{"formula": "Si", "case": "Y_i center, M_tot = 1 μ_B at q = +2, M_tot = 2 μ_B at q = +1", "xc": "HSE06", "remark": "the spin is unsure", "mass-weighted structural difference ΔQ = (Σ m_i ΔR_i²)^½ between charge states +2 and +1 [amu^½ Å]": 0.89, "maximum displacement of any atom between the q = +2 and q = +1 geometries [Å]": 0.06}
{"formula": "Al-doped rutile TiO2 with 2 Al replacing Ti and 1 O vacancy per 8 formula units", "case": "one special quasirandom structure, stress-free", "xc": "HSE06 on r2SCAN+rVV10 geometries", "remark": "not checked against measurements", "energy relative to 0.75 rutile TiO2 + 0.125 corundum Al2O3 [meV per formula unit]": 207.7}
{"formula": "the gas-phase reaction Si(NMe2)3(Me-amd) → Si(NMe2)2(Me-amd) + NMe2", "case": "Me-amd: N,N'-dimethylacetamidinato", "xc": "ωB97M(2)//PBE0-D3(BJ)", "remark": "not checked against measurements", "bond-breaking enthalpy at 298 K [kJ/mol]": 366.6}
{"formula": "Ge-Si oxidation reaction of Ge(SiH3)F2-SiH3 (a molecular model of SiGe) with aqueous peroxyacetic acid", "case": "multistep oxidation in 1 M etchant with 3 extra explicit solvent waters", "xc": "ωB97M-V/SMD//B3LYP-D4", "remark": "this method missed its lab check; the change with temperature is unreliable; ωB97M-V's barriers for Ge and SiGe are far above those from measured etch rates", "largest free energy barrier at 80 °C measured from the reactants or any preceding minimum [kJ/mol]": 74.1, "log10(k_Eyring/s⁻¹) per bond at 80 °C with 1 mol/L etchant": 1.9}